{"compound": "VTaC2", "space_group": "P-6", "system": "+2.4% biaxial strain in the (11-20) plane, other dimensions held", "method": "PBE", "remark": "doubtful: the average over energy may be far from the value at the Fermi level itself, and can even change the other way", "electronic density of states near the Fermi level (within about 0.4 eV) [states/eV per atom]": 0.559}
{"compound": "pyrite-type SiP2", "space_group": "Pa-3", "method": "PBE+D3(BJ)", "electronic density of states near the Fermi level (within about 0.4 eV) [states/eV per atom]": 0.118}
{"compound": "ScRh6C2Se2", "space_group": "Pm", "system": "+3% biaxial strain in the (010) plane", "method": "LAK", "electronic density of states near the Fermi level (within about 0.4 eV) [states/eV per atom]": 0.536}
{"compound": "YbC6", "space_group": "P63/mmc", "system": "-1.5% biaxial strain in the (0001) plane", "method": "PBEsol", "electronic density of states near the Fermi level (within about 0.4 eV) [states/eV per atom]": 0.334, "strain energy Es [meV/atom]": 11.96, "avg. in-plane stress (+ = tension) [GPa]": -12.82}
{"compound": "Pd2As", "space_group": "#36", "system": "+0.75% biaxial strain in the (001) plane", "method": "LDA", "electronic density of states near the Fermi level (within about 0.4 eV) [states/eV per atom]": 0.385}
{"compound": "HfNi3", "space_group": "R-3m", "method": "r²SCAN", "electronic density of states near the Fermi level (within about 0.4 eV) [states/eV per atom]": 0.256}
{"compound": "W3MoSi8", "space_group": "C2/m", "system": "-2.25% uniaxial strain along [100]", "method": "PBEsol", "electronic density of states near the Fermi level (within about 0.4 eV) [states/eV per atom]": 0.124, "strain energy Es [meV/atom]": 9.874, "uniaxial stress (tension positive) [GPa]": -10.57}
{"compound": "Mn2CoNi", "space_group": "Pmmm", "system": "-1% biaxial strain in the (001) plane", "method": "LDA", "electronic density of states near the Fermi level (within about 0.4 eV) [states/eV per atom]": 1.325, "largest atomic spin magnetic moment [Bohr magnetons]": 1.869}
{"compound": "RuZrMo4N6", "space_group": "#156", "system": "-2% uniaxial strain along [1-100]", "method": "PBE", "electronic density of states near the Fermi level (within about 0.4 eV) [states/eV per atom]": 0.545, "strain energy Es [meV/atom]": 4.672, "uniaxial stress (tension positive) [GPa]": -7.182}
{"compound": "Zr6NbN7", "space_group": "#166", "system": "-1.5% biaxial strain in the (0001) plane", "method": "PBEsol", "electronic density of states near the Fermi level (within about 0.4 eV) [states/eV per atom]": 0.327, "strain energy Es [meV/atom]": 7.493, "avg. in-plane stress (+ = tension) [GPa]": -7.114}
{"compound": "NbCr2RuCN", "space_group": "#6", "system": "+2% biaxial strain in the (001) plane", "method": "PBEsol", "electronic density of states near the Fermi level (within about 0.4 eV) [states/eV per atom]": 0.729}
{"compound": "bismuth-II", "method": "PBE", "electronic density of states near the Fermi level (within about 0.4 eV) [states/eV per atom]": 0.573}
{"compound": "CdCo6Ge6", "space_group": "#191", "method": "rSCAN", "electronic density of states near the Fermi level (within about 0.4 eV) [states/eV per atom]": 0.512}
{"compound": "Hf2WTiO8", "space_group": "#12", "system": "+1.6% biaxial strain in the (010) plane, other dimensions held", "method": "LDA", "remark": "doubtful", "electronic density of states near the Fermi level (within about 0.4 eV) [states/eV per atom]": 0.539}
{"compound": "BiVS4", "space_group": "#187", "system": "no spin", "method": "PBE", "remark": "doubtful", "electronic density of states near the Fermi level (within about 0.4 eV) [states/eV per atom]": 0.723}
{"compound": "V2GaO4", "space_group": "Fd-3m", "system": "+1% biaxial strain in the (110) plane", "method": "LDA", "electronic density of states near the Fermi level (within about 0.4 eV) [states/eV per atom]": 0.672, "strain energy Es [meV/atom]": 1.574, "avg. in-plane stress (+ = tension) [GPa]": 2.783}
{"compound": "Mo3VS4Se4", "space_group": "P3m1", "method": "PBE", "electronic density of states near the Fermi level (within about 0.4 eV) [states/eV per atom]": 0.144, "spin polarisation in the vicinity of the Fermi level [%]": -19.11, "largest atomic spin magnetic moment [Bohr magnetons]": 0.772}
{"compound": "La3Ti2AlO9", "space_group": "P4/mmm", "system": "+2% biaxial strain in the (100) plane", "method": "PBEsol", "electronic density of states near the Fermi level (within about 0.4 eV) [states/eV per atom]": 0.332, "strain energy Es [meV/atom]": 11.01, "avg. in-plane stress (+ = tension) [GPa]": 7.266}
{"compound": "ZrTi5N6", "space_group": "#12", "method": "LDA", "electronic density of states near the Fermi level (within about 0.4 eV) [states/eV per atom]": 0.409}
{"compound": "Fe7Pt8Ni", "space_group": "Cmmm", "system": "at 16 GPa", "method": "LDA (VWN)", "electronic density of states near the Fermi level (within about 0.4 eV) [states/eV per atom]": 0.995, "spin polarisation in the vicinity of the Fermi level [%]": -16.95, "largest atomic spin magnetic moment [Bohr magnetons]": 2.741}
{"compound": "LiMg2Mn3O8", "space_group": "#160", "system": "-2.4% biaxial strain in the (0001) plane", "method": "PBEsol", "electronic density of states near the Fermi level (within about 0.4 eV) [states/eV per atom]": 0.190, "largest atomic spin magnetic moment [Bohr magnetons]": 2.468, "strain energy Es [meV/atom]": 12.43, "avg. in-plane stress (+ = tension) [GPa]": -8.349}
{"compound": "InCuO", "space_group": "#15", "system": "at 4 GPa", "method": "r²SCAN", "electronic density of states near the Fermi level (within about 0.4 eV) [states/eV per atom]": 0.179}
{"compound": "body-centered cubic arsenic", "method": "r²SCAN+D3(BJ)", "electronic density of states near the Fermi level (within about 0.4 eV) [states/eV per atom]": 0.502, "energy relative to the Pm-3m phase [meV/atom]": 448.9}
{"compound": "Fe2CoCu", "space_group": "#139", "method": "WC", "electronic density of states near the Fermi level (within about 0.4 eV) [states/eV per atom]": 0.837, "spin polarisation in the vicinity of the Fermi level [%]": -25.84, "largest atomic spin magnetic moment [Bohr magnetons]": 2.545}
{"compound": "HfMoN2", "space_group": "#174", "system": "+2% uniaxial strain along [0001]", "method": "PBE", "electronic density of states near the Fermi level (within about 0.4 eV) [states/eV per atom]": 0.206, "strain energy Es [meV/atom]": 7.019, "uniaxial stress (tension positive) [GPa]": 9.442}
{"compound": "Zr4GeSb7", "space_group": "#6", "system": "-0.8% biaxial strain in the (001) plane", "method": "PBEsol", "electronic density of states near the Fermi level (within about 0.4 eV) [states/eV per atom]": 0.292, "strain energy Es [meV/atom]": 1.953, "avg. in-plane stress (+ = tension) [GPa]": -1.650}
{"compound": "Zr2MoWSi8", "space_group": "#21", "method": "PW91", "electronic density of states near the Fermi level (within about 0.4 eV) [states/eV per atom]": 0.312}
{"compound": "Mo3VS8", "space_group": "#187", "method": "PBE+D3(BJ)", "electronic density of states near the Fermi level (within about 0.4 eV) [states/eV per atom]": 0.154, "spin polarisation in the vicinity of the Fermi level [%]": -23.17, "largest atomic spin magnetic moment [Bohr magnetons]": 0.718}
{"compound": "BaFe4Sb12", "space_group": "Im-3", "method": "PBE", "remark": "doubtful", "electronic density of states near the Fermi level (within about 0.4 eV) [states/eV per atom]": 0.526, "spin polarisation in the vicinity of the Fermi level [%]": -63.86}
{"compound": "C14 TiMn2", "system": "+2.4% biaxial strain in the (0001) plane, other dimensions held", "method": "PBEsol", "electronic density of states near the Fermi level (within about 0.4 eV) [states/eV per atom]": 1.352, "spin polarisation in the vicinity of the Fermi level [%]": 14.63, "largest atomic spin magnetic moment [Bohr magnetons]": 0.641}
{"compound": "CoNiO2", "space_group": "#10", "method": "PBE", "remark": "doubtful: the run may have ended in a false, metastable or unconverged electronic or spin state", "electronic density of states near the Fermi level (within about 0.4 eV) [states/eV per atom]": 0.831, "largest atomic spin magnetic moment [Bohr magnetons]": 2.404}
{"compound": "SnPbGeSi", "space_group": "#25", "system": "+1.5% biaxial strain in the (001) plane", "method": "PBEsol", "electronic density of states near the Fermi level (within about 0.4 eV) [states/eV per atom]": 0.108, "strain energy Es [meV/atom]": 2.975, "avg. in-plane stress (+ = tension) [GPa]": 1.119}